According to DFT (r2SCAN), a substitutional aluminum impurity at the zinc site (Al_{Zn}) in zincblende zinc telluride (charge +1, Td symmetry, local vibrational mode: the only one, 3-fold degenerate) has a proportion of the vibrational mode's kinetic energy localised on the aluminum of the defect of 0.88, a kinetic energy fraction of the mode localised on the largest contributor of the 4 Te neighbours at 2.65 Å from the defect Al of 0.03, a mode KE fraction on one Te at 2.65 Å from defect Al (2nd highest of 4 values) of 0.03, a squared amplitude of the normalised mass-weighted eigenvector on a Te atom 2.65 Å from the defect Al, 3rd largest of 4 such values of 0.03 and a squared amplitude of the normalized mass-weighted eigenvector on a Te atom 2.65 Å from the defect Al, 4th largest of 4 such values of 0.03.

According to PBEsol on r2SCAN+rVV10 geometries, a vacuum-separated ZrO2 (001) slab containing 6 cation planes and constructed from the non-centrosymmetric orthorhombic structure (space group Pca2_1) (polar axis c, 1×2 cell, with 2 × (OH⁻ added on the positive face and H⁺ added on the negative face), doped with 1 Y for Zr and 1 interstitial H per 53 Å² cell, dopants in the middle layers) (remark: not checked against measurements; sensitive to the arrangement of H; its sign can depend on which middle layer the dopants took) has a dopant-induced shift in the vacuum-level step ΔE_vac (P+ surface minus P− surface) of -0.06 eV.

At the DFT-PBEsol level, a random distribution of Pd on the Ni sublattice of nickel monoaluminide (NiAl) (Pm-3m, no. 221) (6.1 per 100 lattice sites, or 12% of the Ni sites) shows a typical Pd–Pd nearest-neighbor distance of 3.67 angstrom, a typical interatomic distance from palladium to the closest nickel atom of 2.87 angstrom, a typical interatomic distance from palladium to the closest aluminum atom of 2.53 angstrom, a typical Ni–Ni nearest-neighbor distance of 2.85 angstrom, a typical interatomic distance from nickel to the closest aluminum atom of 2.46 angstrom and a typical Al–Al nearest-neighbor distance of 2.82 angstrom.

At the hybrid DFT (HSE06) level, tetragonal (P42/nmc) HfO2 with Ca on 3.12% of the cation sites, compensating vacancies on 1.56% of the O sites and uncompensated vacancies on 1.56% of the O sites (stress-free, one quasi-random Hf31CaO62 cell) (remark: not checked against measurements; the tetragonal cell is distorted, and is tetragonal only on average) shows an average high-frequency dielectric constant ε∞ of 4.50.